r2SCAN predicts that a hexagonal IrMn₃(0001) slab (P6₃/mmc) has a WF of 4.56 eV.
r2SCAN predicts that a tetragonal InLa₄(100) slab (I4/m) has a WF of 2.57 eV.
r2SCAN predicts that a hexagonal H₆Ni₂Th(112̄1) slab (P6/mmm) (treated as non-magnetic) has a WF of 3.55 eV.
r2SCAN gives the (211) surface of NdFeRu (Imma) a WF of 3.14 eV.
r2SCAN gives a monoclinic As₂MnMo(102) slab (P2₁/m) a WF of 4.86 eV.
r2SCAN predicts that the (110) surface of Th3B2C3 (P2/m) has a WF of 2.50 eV.
r2SCAN gives an orthorhombic Ge₅Pt₃Sm₂(101) slab (Ibam) a WF of 4.20 eV.
r²SCAN+rVV10 predicts that a tetragonal KPRu(001) slab (P4/nmm) has a WF of 2.27 eV.
r2SCAN gives the (310) surface of B2 RuAl (Pm-3m) a WF of 4.18 eV.
r2SCAN gives an orthorhombic CuNaS₂(110) slab (Cccm) a WF of 4.21 eV.
r2SCAN predicts that the (113) surface of Ni5GaAs (P4/mmm) (no spin) has a WF of 4.86 eV.
r2SCAN predicts that a tetragonal Fe₂Ir(101) slab (I4/mmm) has a WF of 4.19 eV.
r2SCAN predicts that an orthorhombic Al₃Mn(011) slab (Cmcm) has a WF of 4.18 eV.
r2SCAN predicts that an orthorhombic CaRh(100) slab (Cmcm) has a WF of 2.20 eV.
r2SCAN gives the (101) surface of LiY2TlO (P4/mmm) a WF of 3.12 eV.
r2SCAN gives a tetragonal Au₈Nb(100) slab (I4/mmm) a WF of 4.33 eV.
r2SCAN predicts that a tetragonal Al₅Ti₂Zr(101) slab (I4/mmm) has a WF of 4.25 eV.
PBEsol gives the (010) surface of Sr2NiRh2 (Cmce) a WF of 2.32 eV.
r2SCAN predicts that a triclinic Ag₄Au₇Pd(001) slab (P1̄) has a WF of 4.82 eV.
r2SCAN gives an orthorhombic La₃SiSn(221) slab (Cmmm) a WF of 3.11 eV.
r2SCAN gives the (301) surface of Mo3B2 (P4/mbm) a WF of 4.50 eV.
r2SCAN gives an A15 GeNb₃(111) slab a WF of 3.78 eV.
r2SCAN gives a tetragonal Co₂Ga₃Mn(103) slab (P4/mmm) a WF of 4.65 eV.
r2SCAN gives an antiperovskite CTlY₃(210) slab a WF of 2.98 eV.